Calculated properties

PBE+D3(BJ) gives Nb2S2TeSe in R3m a mean atomic volume of 20.8 Å3/atom.